a-Al₂O₃ (7.2 OH/nm²), bis(acetylacetonato)dioxomolybdenum adsorbed on a full inhibitor layer of acetic acid (bound by AcOH + OH* → C2H3O2* + H2O; 5.4 per nm²), in-plane cell area 1.11 nm²; transition-state theory on r2SCAN+rVV10 (remark: not checked against measurements; crowded by its periodic images; one patch of a glass that a learned potential made; the reference layer relaxed to a lower form; the slab has a lower form; with estimated vibrations); molecular desorption activation energy from the local Arrhenius slope at 250 °C 0.88 eV; log₁₀ of the Arrhenius prefactor for desorption of the intact molecule, in s⁻¹, at 250 °C 18.6; log10 of the rate coefficient for molecular desorption in s⁻¹ at 150 °C 8.1; log10 of the rate coefficient for molecular desorption in s⁻¹ at 250 °C 10.1; log10 of the rate coefficient for molecular desorption in s⁻¹ at 350 °C 11.4
clean tungsten (110) surface, SiH2I2 adsorbed on a full inhibitor layer of aniline (bound by aniline → C6H6N* + ½ H2; 2.7 per nm²), less one molecule per cell,, in-plane cell area 1.48 nm²; transition-state theory on r2SCAN+rVV10 (remark: not checked against measurements; with estimated vibrations); molecular desorption activation energy from the local Arrhenius slope at 400 °C 3.83 eV; log₁₀ of the Arrhenius prefactor for desorption of the intact molecule, in s⁻¹, at 400 °C 17.3; log10 of the rate coefficient for molecular desorption in s⁻¹ at 250 °C -19.6; log10 of the rate coefficient for molecular desorption in s⁻¹ at 400 °C -11.4; log10 of the rate coefficient for molecular desorption in s⁻¹ at 550 °C -6.2
bare Cu(111), reaction Ru(tmm)(CO)3 → Ru(tmm)(CO)2* + CO* (Ru(tmm)(CO)3 = tricarbonyl(trimethylenemethane)ruthenium) at a full inhibitor layer of p-toluidine (bound by toluidine → C7H8N* + ½ H2; 4.0 per nm²), 1.48 nm² cell; optB88-vdW//r2SCAN+rVV10 (remark: not checked against measurements; a surface atom is drawn up, over an unknown barrier; an unconfirmed saddle; the inhibitors move aside, over an unknown barrier); transition-state energy referenced to the reactants at infinite separation 1.29 eV; energy barrier with respect to the adsorbed state 1.85 eV; ETS(inhibited) − ETS(uninhibited), each at its best site 1.33 eV
a-Ta₂O₅ (4.7 OH/nm²), reaction O-H* + MoCl5 → O-MoCl4* + HCl at a full inhibitor layer of butanethiol (bound by BuSH + OH* → C4H9S* + H2O; 3.1 per nm²), less one molecule per cell,, in-plane cell area 1.27 nm²; r2SCAN+rVV10 (remark: not checked against measurements; from a constrained structure, not a true saddle; one patch of a glass that a learned potential made; the products lie above the transition state; the slab has a lower form); transition-state energy referenced to the reactants at infinite separation -1.01 eV; ETS(inhibited) − ETS(uninhibited), each at its best site 1.14 eV
clean ruthenium (0001) surface, reaction Ru(EtCp)2 → C14H17Ru* + H* (by C-H scission; Ru(EtCp)2 = bis(ethylcyclopentadienyl)ruthenium) at a full inhibitor layer of 1-hexene (bound by BuCHCH2 → C6H11* + ½ H2; 4.4 per nm²), less one molecule per cell,, in-plane cell area 1.57 nm²; r2SCAN+rVV10 (remark: an unconfirmed saddle); q_Bader of the reacting Ru atom at the transition state 0.12 e; q_Bader of the reacting C atom at the transition state -0.18 e; q_Bader of the reacting H atom at the transition state -0.05 e
clean (100) surface of TiN, reaction Y(MeCp)3 → C18H20Y* + H* (by C-H scission, on the surface's metal atoms; Y(MeCp)3 = tris(methylcyclopentadienyl)yttrium) at a full inhibitor layer of butanethiol (bound by BuSH → C4H9S* + ½ H2; 5.6 per nm²), at a gas pressure of 10 Pa, in a 1.78 nm² simulation cell; transition-state theory on optB88-vdW//r2SCAN+rVV10 (remark: not checked against measurements; from a constrained structure, not a true saddle; its electronic state is in doubt; the inhibitors move aside, over an unknown barrier; the reference layer relaxed to a lower form; with estimated vibrations); base-10 logarithm of the unimolecular rate constant from the adsorbed state in s⁻¹ at 250 °C -37.6
a-HfO₂ (6.7 OH/nm²), reaction O-H* + Y(MeCp)3 → O-Y(MeCp)2* + MeCpH (Y(MeCp)3 = tris(methylcyclopentadienyl)yttrium) at a full inhibitor layer of butanethiol (bound by BuSH + OH* → C4H9S* + H2O; 3.3 per nm²), less one molecule per cell,, in-plane cell area 1.19 nm²; ωB97M-V//r2SCAN+rVV10 (remark: not checked against measurements; one patch of a glass that a learned potential made; the separated products may be too high); E(separated products) − E(separated reactants) -0.38 eV
β-Si3N4(0001) with 6.0 OH and 6.0 NH per nm², carrying the product of O-H* + Mo(MeCp)(CO)2(NO) → O-Mo(CO)2(NO)* + MeCpH, reaction Mo(CO)2(NO)* + H2 → MoH(CO)2(NO)* + H* (with that H on an atom that held the fragment), 1.50 nm² cell; optB88-vdW//r2SCAN+rVV10 (remark: not checked against measurements; the precursor's own reaction is doubtful; the slab has a lower form); energy barrier with respect to the adsorbed state 1.20 eV; transition-state energy referenced to the reactants at infinite separation 1.00 eV; reaction energy before product desorption, relative to the separated reactants 0.67 eV
amorphous SiO2 with 4.1 OH per nm², tricarbonyl(trimethylenemethane)ruthenium adsorbed on a full inhibitor layer of octylphosphonic acid (bound by OctPO3H2 + OH* → PC8H18O3* + H2O; 4.1 per nm²), 1.45 nm² cell; transition-state theory on ωB97M-V//r2SCAN+rVV10 (remark: not checked against measurements; one patch of a glass that a learned potential made; the slab has a lower form; with estimated vibrations); molecular desorption activation energy from the local Arrhenius slope at 250 °C 0.55 eV; log10 of the rate coefficient for molecular desorption in s⁻¹ at 150 °C 11.0; log10 of the rate coefficient for molecular desorption in s⁻¹ at 250 °C 12.3; log10 of the rate coefficient for molecular desorption in s⁻¹ at 350 °C 13.1
bare Rh(111), reaction HfCl4 → HfCl3* + Cl* at a full inhibitor layer of (dimethylamino)trimethylsilane (bound by SiMe3(NMe2) → SiC5H14N* + ½ H2; 2.0 per nm²), less one molecule per cell,, 0.99 nm² cell, gas at 10 Pa; transition-state theory on rev-vdW-DF2//r2SCAN+rVV10 (remark: not checked against measurements; its electronic state is in doubt; r2SCAN+rVV10's magnetism here may be an artefact; with estimated vibrations); Arrhenius activation energy at 250 °C, relative to the adsorbed state 0.31 eV; base-10 logarithm of the unimolecular rate constant from the adsorbed state in s⁻¹ at 250 °C 10.1; log10 of the backward rate constant (s⁻¹) at 250 °C 6.5; log10 of the forward rate per site in s⁻¹ at 250 °C, ignoring the reverse reaction 4.1
clean molybdenum (110) surface, reaction [C4H9S]* + Al(iBu)3 → iBu* + [C4H9S]Al(iBu)2 (Al(iBu)3 = triisobutylaluminium) at a full inhibitor layer of butanethiol (bound by BuSH → C4H9S* + ½ H2; 5.9 per nm²), in-plane cell area 1.54 nm²; rev-vdW-DF2//r2SCAN+rVV10 (remark: not checked against measurements; an inhibitor lifts off the surface, over an unknown barrier; from a constrained structure, not a true saddle); transition-state energy referenced to the reactants at infinite separation 5.82 eV; energy barrier with respect to the adsorbed state 6.44 eV
native-oxide model for ruthenium consisting of a disordered RuO₂ layer on Ru(0001) with 3.8 OH per square nanometre, reaction [C4H9S]* + MoCl5 → Cl* + [C4H9S]MoCl4 at a full inhibitor layer of butanethiol (bound by BuSH + OH* → C4H9S* + H2O; 3.8 per nm²), at a gas pressure of 10 Pa, in a 1.57 nm² simulation cell; transition-state theory on optB88-vdW//r2SCAN+rVV10 (remark: not checked against measurements; an unconfirmed saddle; its electronic state is in doubt; one patch of a glass that a learned potential made; with estimated vibrations); log10 of the backward rate constant (s⁻¹) at 400 °C 10.0; log10 of the reactive uptake coefficient at 400 °C -1.7
Ge(100)-(2×1), with one H on each dimer atom versus amorphous HfO2 with 6.7 OH per nm², initial uptake of MoO2Cl2 with no inhibitor, precursor at 10 Pa; transition-state theory on rev-vdW-DF2//r2SCAN+rVV10 (no better than guessing on published processes) (remark: this method missed its lab check on sticking probabilities; first steps on ideal surfaces, not a film's selectivity; one patch of a glass that a learned potential made; the limits are for a further step that takes 1 s or no time; this approach missed its lab check on selectivity); lower-limit uptake-rate ratio of hydrogen-passivated germanium to HfO₂ at 250 °C (log10 scale) -10.7; lower-limit uptake-rate ratio of hydrogen-passivated germanium to HfO₂ at 400 °C (log10 scale) -9.0; lower-limit uptake-rate ratio of hydrogen-passivated germanium to HfO₂ at 550 °C (log10 scale) -7.6; upper-bound log10 relative uptake rate on H-passivated Ge with respect to HfO₂ at 250 °C -8.3; upper-bound log10 relative uptake rate on H-passivated Ge with respect to HfO₂ at 400 °C -7.3; upper-bound log10 relative uptake rate on H-passivated Ge with respect to HfO₂ at 550 °C -6.4
AlN(0001), with NH2 on three in four of the top Al atoms and NH3 on the rest, carrying the product of N-H* + MoO2(acac)2 → N-MoO(OH)(acac)2*, reaction MoO(OH)(acac)2* + H2 → MoHO(OH)(acac)* + Hacac, at a gas pressure of 10 Pa, in a 1.00 nm² simulation cell; transition-state theory on r2SCAN+rVV10 (remark: not checked against measurements; an unconfirmed saddle; the adsorbed and transition states count from slightly different forms of the surface; the polar slab has an unscreened field; the precursor's own reaction is doubtful; the saddle covers only part of the step; with estimated vibrations); log10 of the site-normalised net rate (s⁻¹) at 150 °C, parallel reactions not considered -8.1; log10 of the site-normalised net rate (s⁻¹) at 250 °C, parallel reactions not considered -5.8; log10 of the site-normalised net rate (s⁻¹) at 350 °C, parallel reactions not considered -4.2; log10 of the site-normalised net rate (s⁻¹) at 450 °C, parallel reactions not considered -3.0
amorphous MoO3 with 4.1 OH per nm² (a model of molybdenum's native oxide), reaction O-[C4H12NSi]* + Hf(NMe2)4 → O-Hf(NMe2)3* + [C4H12NSi]NMe2 (Hf(NMe2)4 = tetrakis(dimethylamido)hafnium) at a full inhibitor layer of bis(dimethylamino)dimethylsilane (bound by SiMe2(NMe2)2 + H* → SiC4H12N* + C2H7N; 2.0 per nm²), 1.46 nm² cell, gas at 10 Pa; transition-state theory on r2SCAN+rVV10 (remark: not checked against measurements; an unconfirmed saddle; its electronic state is in doubt; one patch of a glass that a learned potential made; with estimated vibrations); log10 of the pre-exponential factor for the reaction from the adsorbed state in s⁻¹ at 250 °C 13.6